Simulation summary

Within HSE06, Ga on Zr's site next to Nb on Zr's site in monoclinic ZrO2 (space group P21/c) (charge +1, spin 1/2, about C1 symmetry, nucleus: Zr with 7 O at 2.04 to 2.27 Å, 2.27 Å from the atom with the most spin) (remark: a lower, rearranged state exists) is found to have a CQ(⁹¹Zr) of -34.1 MHz, a quadrupolar asymmetry parameter ηQ of 0.26, an atomic spin population (Voronoi partitioning) of -0.013 electrons, a PAW-sphere s spin population of the atom of -0.002 electrons, an integrated p spin density inside the atomic PAW sphere of -0.001 electrons and an integrated d spin density inside the atomic PAW sphere of -0.009 electrons.

A F–Y defect pair (FO–YZr) in HfZrO4 (space group Pc) (polar orthorhombic phase, Hf and Zr in alternate (001) planes, charge +1, spin 1/2, on the O site with 1 Hf and 2 Zr at a mean 2.11 Å, about C1 symmetry, nucleus: Zr with 7 O at 1.99 to 2.27 Å, 3.11 Å from the atom with the most spin) was studied in r²SCAN on HSE06 geometries (remark: a lower, rearranged state exists), where its CQ(⁹¹Zr) equals 24.7 MHz and its atomic spin population (Voronoi partitioning) equals -0.006 electrons.